Crystal	Symmetry	System	Functional	Remark	Result
O vacancy with added 2 H near the interface of amorphous Al2O3 on SnO(001)	-	1.1 Å into the a-Al2O3 from interface 1	r2SCAN+rVV10	one site in one model; not checked against measurements	passivation reaction energy (negative if exothermic) exchanging atoms with H2 molecules (Fermi level at mid-gap of SnO) -1.29 eV
B2Ta	P6/mmm	Cd at the Ta position	RPBE on r2SCAN geometries	not checked against measurements	solution energy (against bulk Cd and bulk Ta) 4.43 eV
wurtzite AlN	-	Ca at the Al position neighboring Zn at the Al position, charge -1, spin 1/2, about Cs symmetry, nucleus: N with 2 Al at 1.85 to 1.86 Å, 1 Zn at 2.03 Å and 1 Ca at 2.19 Å, with the most spin	HSE06	-	isotropic ¹⁴N hyperfine coupling a 23.7 MHz; axial ¹⁴N hyperfine coupling b (A∥ = a + 2b) 35.3 MHz; quadrupole coupling eQVzz/h of ¹⁴N 5.18 MHz; field-gradient asymmetry η 0.01; net spin on the atom (in its Voronoi cell) 0.746 electrons; net s spin on the atom (in its PAW sphere) 0.018 electrons
beta-Ga2O3	C2/m	Ti at the Ga position neighboring a H interstitial, gallium site having 6 oxygen neighbours, mean distance 2.00 Å, excess of spin-up over spin-down worth 0 μB at charge +2 and 1 μB at charge +1, charge +1 relaxed to a metastable form	r²SCAN	the pair isn't bound at some charges; this method missed its lab check	transition level above valence band (+2/+1) 2.64 eV; transition level below conduction band (+2/+1) 0.38 eV
free-standing Hf0.5Zr0.5O2 slab (parent phase: non-polar orthorhombic Pbcn, orientation: (011), cation layers: 8)	-	2 H2O adsorbed on each side of the slab per 38 Å² cell, Hf and Zr on alternating planes, indexed to a 4.9 × 5.7 × 5.2 Å bulk cell	r2SCAN+rVV10	not checked against measurements; it may have no barrier to the lower form; sensitive to the arrangement of H; only metastable	effective coordination number in cation layer 1 (counted from the face with the higher vacuum level) 5.2; effective coordination number in cation layer 2 (counted from the face with the higher vacuum level) 5.8; effective coordination number in cation layer 3 (counted from the face with the higher vacuum level) 5.8; effective coordination number in cation layer 4 (counted from the face with the higher vacuum level) 5.8; effective coordination number in cation layer 5 (counted from the face with the higher vacuum level) 5.8; effective coordination number in cation layer 6 (counted from the face with the higher vacuum level) 5.8
Zn and Ti co-doped wurtzite GaN (16.7% and 16.7% of cation sites, respectively)	-	(0001)-oriented film at -2% epitaxial strain, biaxial, one Ga32Zn8Ti8N48 special quasirandom structure, uniform switching through the hexagonal layered (h-BN-type) phase	LDA	the same calculation in r2SCAN+rVV10 missed its lab check; real films switch at far lower fields	intrinsic coercive field from the path's steepest slope (forward) 41.3 MV/cm; intrinsic coercive field from the path's steepest slope (backward) 40.6 MV/cm
gaseous Zr(vinyl)(NMe2)3	-	name: tris(dimethylamido)(vinyl)zirconium	ωB97M-V//ωB97X-D3(BJ)	-	N 2p share of the orbital emptied by vertical ionization 66 %; H 1s share of the orbital emptied by vertical ionization 18 %; C 2p share of the orbital emptied by vertical ionization 7 %; Zr 4d share of the orbital emptied by vertical ionization 6 %; root-mean-square radius of the orbital emptied by vertical ionization 1.8 Å
bare InP(110)	-	Si atom (in ClH2Si; bonded to 2 H and Cl, and to P of the surface) of reacted SiH2Cl2 (split into ClH2Si (on P) and Cl (on In)), coverage 0.68 per nm²	HSE06 ΔSCF on r2SCAN+rVV10 geometries	not checked against measurements; other products may be lower	core-level Si 2p3/2 binding-energy shift (relative to Si bonded to 2 H and 2 Cl in gaseous SiH2Cl2) -2.33 eV
the reaction SiH3Cl* → SiH2Cl* + H* on Ni-terminated δ-Ni2Si(100) (axes b < a < c) precovered with 2.9 PF3 per nm²	-	1.05 nm² cell	optB88-vdW//rev-vdW-DF2	not checked against measurements; an adsorbed state may be short-lived; it may split as it lands; the layer rearranges into a higher form than its reference, and a lower one may exist	reaction energy (each species adsorbed separately) -0.24 eV
surface reaction SiH3Cl* → SiH2Cl* + H* on CsCl-type RuSi (110), Ru/Si-terminated, carrying 7.2 Cl per nm² beforehand	-	cell cross-section 0.97 nm^2	r2SCAN+rVV10//rev-vdW-DF2	the same calculation in rev-vdW-DF2 missed its lab check on clean surfaces' barriers; the surface itself rearranges; the layer rearranges into a higher form than its reference, and a lower one may exist	reverse activation barrier from the separately adsorbed products 0.48 eV; energy of the transition state relative to the gas-phase reactant -0.55 eV; energy of the transition state less that on the clean surface, both relative to the gas 0.92 eV
wurtzite GaN doped with 33.3% Nd on the cation sites	-	fully relaxed, single Ga32Nd16N48 SQS, single domain	HSE06	not checked against measurements	piezoelectric constant e33 1.28 C/m²; piezoelectric constant e31 -0.75 C/m²; piezoelectric constant e15 -0.43 C/m²; piezoelectric constant e31,f of a clamped film -1.37 C/m²
non-crystalline In–Ga–Zn oxide with [In]:[Ga]:[Zn] = 1:3:2	-	Zn atom (bonded to 4 O at 1.86 to 2.01 Å), pristine structure from quench run 6	LAK on r2SCAN geometries	such values missed their lab check; a learned potential made the glass	quadrupole coupling C_Q of ⁶⁷Zn -23.4 MHz
C at a Si site of the coincidence interface joining the (110) face of tetragonal MoSi2 to the (110) face of bcc Ta	-	area per solute 1.06 nm², surface cell ratio 3:7, relative rotation 24.7°, residual Ta strain 1.4% / -3.1%	RPBE	not checked against measurements; an idealized interface, with no sites tried inside the Ta; the solute relaxes over 1 Å off that site	segregation energy from a substitutional site in bulk MoSi2 (negative if bound) (most stable site) -1.81 eV
non-crystalline In–Ga–Zn oxide with [In]:[Ga]:[Zn] = 3:1:1	-	O atom (bonded to 3 In and 1 Zn; 3.61 Å from the defect) at an O vacancy (charge +2; the missing O was bonded to 2 In, 1 Ga and 1 Zn; nearest metals Zn at 2.3 Å, In at 2.5 Å, In at 2.7 Å, Ga at 2.9 Å and In at 3.1 Å)	r²SCAN	such values missed their lab check; a learned potential made the glass	quadrupole coupling C_Q of ¹⁷O 2.21 MHz; field-gradient asymmetry η 0.81
wurtzite GaN	P63mc	Cr at the Ga position, charge -1, spin 2, about C3v symmetry, nucleus: N with 4 Ga at 1.93 to 1.96 Å, 4.95 Å from the atom with the most spin, mean of 6 alike	r2SCAN on HSE06 geometries	-	quadrupole coupling eQVzz/h of ¹⁴N -0.29 MHz; net spin on the atom (in its Voronoi cell) 0.006 electrons
transition state in the aqueous cleavage of the Si-Si bond of SiH3-SiH3 (a cluster model of silicon) by HF	-	no further explicit waters, etchant at 1 mol/L, direct path with no adduct; at this point: Si-F forms, Si-Si breaks and H transfer	ωB97M-V/SMD//B3LYP-D4	-	Si-Si Wiberg bond order (bond to the leaving group) 0.43; intrinsic atomic orbital charge on the central Si 0.74 e; intrinsic atomic orbital charge on the leaving Si 0.58 e; Si-F Wiberg bond order (forming bond) 0.13
Rh	Fm-3m	solute Mo on the (111) surface, unreconstructed, with the B step (close-packed, with a triangular microfacet), on the vicinal (332) surface with terraces 12.3 Å wide, one Mo per 8.0 Å of step, with Mo as an adatom on the terrace, in an hcp hollow	LDA on rescaled PBEsol geometries	-	magnetic moment of Mo 0.0 μB
non-crystalline In–Ga–Zn oxide with [In]:[Ga]:[Zn] = 5:1:3	-	In atom (with a share of the trapped electrons; neighbours O at 2.11, 2.34, 2.43 and 2.64 Å; nearest metal In at 2.97 Å; 1.62 Å from the defect) at an O vacancy holding one H (charge -1; as H on metal; the missing O was bonded to 3 In and 1 Zn; nearest metals In at 1.6 Å, In at 2.0 Å, Zn at 2.1 Å, In at 2.7 Å and In at 3.4 Å)	HSE06 on r2SCAN geometries	such values missed their lab check, which had only other elements; a learned potential made the glass; it may ionize in a larger cell; metals trap two of the electrons, and in HSE06 such forms are almost never as stable as charge +1	quadrupole coupling C_Q of ¹¹⁵In -372 MHz; field-gradient asymmetry η 0.49
4H-CSi	-	vanadium at the Si position neighboring a H interstitial, 4H polytype, charge +1, spin 1/2, on the quasi-cubic site of Si, about C1 symmetry, nucleus: C with 3 Si at 1.87 to 1.88 Å and 1 V at 1.92 Å, 1.92 Å from the atom with the most spin	r2SCAN on HSE06 geometries	in a test radical the isotropic part was over 25% off the all-electron value	isotropic ¹³C hyperfine coupling a -12.8 MHz; axial ¹³C hyperfine coupling b (A∥ = a + 2b) 2.16 MHz
ferroelectric orthorhombic HfO2	-	N at the O position, oxygen site having 4 hafnium neighbours, mean distance 2.18 Å, excess of spin-up over spin-down worth 0 μB at charge +5 and 1 μB at charge +4, charge +5 relaxed to a metastable form	r²SCAN	it has rearranged away from the named sites; one charge is never the lowest (negative U); an unsure charge correction; one charge would lose its carrier to a band; a lower structure may be missing; from an extrapolated curve; such values missed their lab check	relaxation energy (charge +5, from the geometry of charge +4) 0.77 eV; Huang Rhys factor (charge +5, from the geometry of charge +4) 23
non-crystalline ZrO₂	-	reaction Zr-O + H2S → Zr-SH + H-O of one molecule with one Zr-O bond, before exposure to the molecule, at one Zr–O bond (2.01 Å) selected for a low-lying transition state, attacked Zr with 6 O neighbours, leaving O with 3 Zr neighbours at 99° and 151° to the bond	r2SCAN+rVV10	a learned potential made the glass	Bader charge of the attacked Zr 2.63 e; Bader charge of the leaving O -1.29 e
amorphous In-Ga-Zn oxide (In:Ga:Zn = 1:3:6)	-	In atom (bonded to 5 O; 3.86 Å from the defect) at interstitial H (charge +1; as a hydroxyl; nearest metals Zn at 2.4 Å, Zn at 2.4 Å, Zn at 2.6 Å, Ga at 2.8 Å and Zn at 2.8 Å)	LAK on r2SCAN geometries	such values missed their lab check, which had only other elements; a learned potential made the glass; includes a lasting rearrangement of the glass	quadrupole coupling C_Q of ¹¹⁵In 313 MHz
ZnO in the P63mc structure containing 5.9×10²⁰ bismuth impurities per cubic centimeter on 1.39% of the zinc lattice positions	-	regularly spaced neutral dopants, constrained to the pristine r2SCAN cell, no SO coupling	TASK on r2SCAN geometries	not checked against measurements	shift on doping of the lowest level into which the conduction band edge splits -2.296 eV; spectral weight of the lowest level into which the conduction band edge splits 8 %; shift on doping of the second-lowest level into which the conduction band edge splits 0.120 eV; spectral weight of the second-lowest level into which the conduction band edge splits 90 %
near-interface O interstitial in the o-Hf0.5Zr0.5O2(100)/a-SiO2 stack	-	0.2 Å into the orthorhombic Hf0.5Zr0.5O2 from interface 1, bonded to 1 Hf + 2 Zr at charge +1, bonded to 1 Hf + 2 Zr at charge -2	HSE06	one site in one model; a metastable level; the defect moves or rebonds away from this site; this method missed its lab check	transition level above valence band of amorphous SiO2 (-1/-2) 1.81 eV; transition level below conduction band of amorphous SiO2 (-1/-2) 5.67 eV